DFT results

one F atom replacing one O atom in amorphous In-Zn oxide (In:Zn atomic ratio 2:1), at an O site originally bonded to Zn at 1.96 Å, Zn at 2.04 Å, In at 2.13 Å, In at 2.20 Å by r²SCAN (remark: a learned potential made the glass; not checked against measurements; one site in one model) → incorporation energy of ½F₂ into the O vacancy (initial charge 0, final charge +1, Fermi energy at the CBM, negative if exothermic) -4.97 eV, incorporation energy of ½F₂ into the O vacancy (initial charge +2, final charge +1, Fermi energy at the CBM, negative if exothermic) -3.88 eV
N_O in low-density a-InGaZnO₄ (5.24 g/cm³), at an O site originally bonded to Ga at 1.81 Å, Ga at 1.86 Å, Zn at 2.00 Å by r²SCAN (remark: a learned potential made the glass; not checked against measurements, and a related check on crystals missed; one site in one model; in a larger cell the conduction band may take its electrons) → incorporation energy of ½N₂ into the O vacancy (initial charge 0, final charge -1, Fermi energy at the CBM, negative if exothermic) 1.05 eV, incorporation energy of ½N₂ into the O vacancy (initial charge +2, final charge -1, Fermi energy at the CBM, negative if exothermic) 0.26 eV
substitutional N at the O site in a-InGaZnO with In:Ga:Zn = 1:3:2, at an O site originally bonded to Ga at 1.79 Å, Zn at 1.94 Å, Zn at 2.10 Å, In at 2.41 Å by HSE06 (remark: a learned potential made the glass; not checked against measurements, and a related check on crystals missed; one site in one model) → incorporation energy of ½N₂ into the O vacancy (initial charge 0, final charge -1, Fermi energy at the CBM, negative if exothermic) 1.05 eV, incorporation energy of ½N₂ into the O vacancy (initial charge +2, final charge -1, Fermi energy at the CBM, negative if exothermic) -0.57 eV
substitutional F at the O site in a-InGaZnO with In:Ga:Zn = 1:2:1, at an O site originally bonded to Ga at 1.84 Å, Ga at 1.87 Å, Zn at 2.33 Å by DD-PBE0 (remark: a learned potential made the glass; not checked against measurements; one site in one model) → incorporation energy of ½F₂ into the O vacancy (initial charge 0, final charge +1, Fermi energy at the CBM, negative if exothermic) -4.14 eV, incorporation energy of ½F₂ into the O vacancy (initial charge +2, final charge +1, Fermi energy at the CBM, negative if exothermic) -5.16 eV
Cl on O's site in amorphous In-Ga-Zn oxide (In:Ga:Zn = 2:1:2), at an O site originally bonded to Zn at 2.01 Å, In at 2.08 Å, In at 2.19 Å, In at 2.24 Å by HSE06 (relaxed in HSE06) (remark: a learned potential made the glass; not checked against measurements; one site in one model) → incorporation energy of ½Cl₂ into the O vacancy (initial charge 0, final charge +1, Fermi energy at the CBM, negative if exothermic) -1.27 eV, incorporation energy of ½Cl₂ into the O vacancy (initial charge +2, final charge +1, Fermi energy at the CBM, negative if exothermic) -2.63 eV
one F atom replacing one O atom in amorphous In-Zn oxide (In:Zn atomic ratio 5:1), at an O site originally bonded to Zn at 1.90 Å, In at 2.09 Å, In at 2.22 Å by HISS (remark: a learned potential made the glass; not checked against measurements; one site in one model) → incorporation energy of ½F₂ into the O vacancy (initial charge 0, final charge +1, Fermi energy at the CBM, negative if exothermic) -6.86 eV, incorporation energy of ½F₂ into the O vacancy (initial charge +2, final charge +1, Fermi energy at the CBM, negative if exothermic) -4.07 eV
one Cl atom replacing one O atom in amorphous Ga-Zn oxide (Ga:Zn atomic ratio 1:1), at an O site originally bonded to Ga at 1.83 Å, Ga at 1.84 Å, Zn at 1.98 Å by r²SCAN (remark: a learned potential made the glass; not checked against measurements; one site in one model) → incorporation energy of ½Cl₂ into the O vacancy (initial charge 0, final charge +1, Fermi energy at the CBM, negative if exothermic) -1.79 eV, incorporation energy of ½Cl₂ into the O vacancy (initial charge +2, final charge +1, Fermi energy at the CBM, negative if exothermic) -3.13 eV
F on O's site in amorphous In-Ga oxide (In:Ga = 2:1), mean over sites by HSE06 (remark: a learned potential made the glass; not checked against measurements; the sites that gave a value needn't be typical) → incorporation energy of ½F₂ into the O vacancy (initial charge 0, final charge +1, Fermi energy at the CBM, negative if exothermic) -4.67 eV, incorporation energy of ½F₂ into the O vacancy (initial charge +2, final charge +1, Fermi energy at the CBM, negative if exothermic) -3.96 eV